| Crystal | Space group | System | Functional | Remark | Formation energy [eV] |
|---|---|---|---|---|---|
| cubic Ba2YPdO6 | Fm-3m | neutral palladium-site vacancy (VPd), 40-atom cell, from the pure elements | PBEsol | - | 8.94 |
| triclinic CsSnGaF6 | P1 | neutral fluorine-site vacancy (VF) (site 6 of 6), 27-atom cell, from the pure elements | HSE06 | doubtful: it includes the strain energy of another functional's geometry | 5.36 |
| hexagonal Ba3In5 | P6_3/mmc | neutral barium-site vacancy (VBa) (14-fold site), 32-atom cell, Ba-rich | r²SCAN | - | 2.20 |
| β-LiPb | - | neutral antisite lithium on the lead sublattice (LiPb), 32-atom cell, Pb-rich | MS0 | doubtful: it includes the strain energy of another functional's geometry | 0.84 |